crystal & space group & system & theory & remark & result & experiment \\
\hline
FeRu & C2/m & - & r2SCAN & doubtful: it includes the strain energy of another functional's geometry & energy of mixing from Ru and Fe in the P63/mmc structure 65.91 meV/atom & - \\
monoclinic Au$_3$CuSn$_4$(100) surface & C2/m & 11.0 Å thick layer & PBE & - & mean distance to the nearest neighbour 2.691 Å; distance between the film's outermost nuclei 10.38 Å; shortest distance between two atoms 2.612 Å & - \\
tetragonal Co$_3$S$_4$ & I4$_1$/amd & iron on the cobalt site (Fe$_{\mathrm{Co}}$) (6-fold site), site fraction 1/12 & PBEsol & doubtful & density of states within about 0.4 eV of the Fermi level 0.654 states/eV per atom; spin polarisation near the Fermi level -3.72 % & - \\
monoclinic FeMoSi$_2$(100) surface & P2$_1$ & 9.3 Å thick layer & PET-OMat-S (machine-learned potential) & - & surface energy 2.58 J/m2 & - \\
monoclinic Ga$_2$S$_2$Se & Cc & neutral interstitial lithium (Li$_{\mathrm{i}}$), supercell size: 30 atoms, reference: pure elements & PBE & doubtful: it includes the strain energy of another functional's geometry & formation energy -0.46 eV & - \\
cubic TiWMoNi & F-43m & - & SevenNet-0 (machine-learned potential) & - & longitudinal speed of sound in a polycrystal 5.079 km/s; transverse speed of sound in a polycrystal 2.072 km/s; elastic Debye temperature 285.5 K & - \\
trigonal In$_2$PSb(11-20) surface & P3m1 & 8.9 Å thick layer & PBE+D3 & - & electron affinity 3.93 eV & - \\
Ba2ZrTiO6 & Fm-3m & - & r2SCAN & - & volume 13.8 Å³/atom & - \\
orthorhombic PtCu$_4$(001) surface & Immm & 13.2 Å thick layer & r2SCAN & doubtful: it includes the strain energy of another functional's geometry & surface energy 1.90 J/m2 & - \\
SrCaPBr & - & (110)-cut slab, thickness ≈ 9 Å, indices referred to the ordered cell, Cd substituted for the outermost Ca & PBEsol & - & work function 3.97 eV & - \\
HgZn2SeTe2 & Imm2 & (100) surface, 8.6 Å film & HSE06@PBE & - & electron affinity 3.75 eV & - \\
tetragonal TiGeSb(100) surface & P4/nmm & 9.2 Å thick layer & PBE & doubtful: it includes the strain energy of another functional's geometry & surface energy 1.21 J/m2 & - \\
rhombohedral Rh$_2$O$_3$(0001) surface & R-3c & 7.0 Å thick layer & revTPSS & - & ionization energy 4.84 eV & - \\
hexagonal BaSrZn$_2$Ge$_2$ & P-6m2 & neutral interstitial germanium (Ge$_{\mathrm{i}}$), supercell size: 24 atoms, reference: pure elements & SevenNet-l3i5 (machine-learned potential) & - & formation energy 1.01 eV & - \\
tetragonal Fe$_2$Co$_3$Al & P4/mmm & - & PET-OMat-S (machine-learned potential) & - & bulk modulus 170 GPa & - \\
monoclinic Ga$_2$AlNAs$_2$ & Pm & cadmium on the aluminum site (Cd$_{\mathrm{Al}}$) (next to 4 As), site fraction 1/4 & PBE & - & lattice constant a 6.572 Å; lattice constant b 3.731 Å; lattice constant c 9.320 Å; mean distance from the doped site to its 4 nearest neighbours 2.527 Å; change in volume per atom 1.300 % & - \\
orthorhombic Co$_3$Cu$_2$(001) surface & Immm & 19.0 Å thick layer & vdW-DF-cx & - & computed band gap 0.00 eV & - \\
trigonal CV$_2$ & P-3m1 & at a (0001) biaxial strain of +2.25% & PBE & - & density of states within about 0.4 eV of the Fermi level 0.681 states/eV per atom & - \\
trigonal Pt$_2$SSe$_3$ & P3m1 & neutral selenium monovacancy (V$_{\mathrm{Se}}$) (site 1 of 3), periodic cell with 24 atoms & TPSS & - & density of states within about 0.4 eV of the Fermi level 0.299 states/eV per atom & - \\
tetragonal SiC & I-4m2 & boron on the silicon site (B$_{\mathrm{Si}}$), 12.5% B-doped, under +1% (001) epitaxial strain & GFN1-xTB (tight binding) & - & computed widest gap near the Fermi level 1.914 eV; computed gap between filled and empty levels 0.000 eV & undoped SiC (4H, P63mc): band gap = 3.28 eV (300 K) \\
rhombohedral Si$_3$Ge$_3$N$_8$ & R-3m & - & PBE & - & density 5.269 g/cm³; mean distance to the nearest neighbour 1.849 Å; lattice constant a 5.695 Å; lattice constant c 13.94 Å; mean distance from Ge to its 4 nearest neighbours 1.989 Å; mean distance from Si to its 4 nearest neighbours 1.848 Å & - \\
B20 MnSi(001) surface & - & 9.0 Å thick layer & MACE-MPA-0 (machine-learned potential) & - & surface energy 1.97 J/m2 & - \\
Al2InGa3N6 & P31m & - & AM05 & doubtful: it includes the strain energy of another functional's geometry & formation energy -0.83 eV/atom & - \\
orthorhombic Hf$_2$TiSnO$_8$ & Immm & - & HSE06 & doubtful: it includes the strain energy of another functional's geometry & energy of mixing from HfTiO4 and HfSnO4 in the Cmmm structure 15.00 meV/atom & - \\
GeSnO4 & Cmmm & (100) surface, 9.8 Å film & HSE06@PBE & - & ionization energy 9.11 eV & - \\
cubic KP$_2$ & Fd-3m & - & r2SCAN & doubtful & formation energy 0.12 eV/atom & - \\
rhombohedral InGaO$_3$(0001) surface & R-3 & 9.4 Å thick layer & LDA & - & ionization energy 6.86 eV & - \\
fcc Ni & - & neutral interstitial nickel (Ni$_{\mathrm{i}}$), supercell size: 27 atoms, reference: pure elements & LDA & - & formation energy 6.07 eV & - \\
rhombohedral Li$_2$MgMn$_3$O$_8$ & R-3m & neutral manganese monovacancy (V$_{\mathrm{Mn}}$), periodic cell with 28 atoms & PBE & - & net spin moment of the cell 11 μB; largest spin moment on one atom 2.333 μB & - \\
monoclinic Si$_4$Ge$_3$C & Pm & - & PBEsol & - & density of states within about 0.4 eV of the Fermi level 0.121 states/eV per atom & - \\
monoclinic SiGe$_2$N$_4$ & P2$_1$/m & - & AM05 & - & computed widest gap near the Fermi level 3.011 eV; computed gap between filled and empty levels 3.011 eV & - \\
InGa2Al2N5 & Cm & - & PBEsol & - & formation energy -0.81 eV/atom & - \\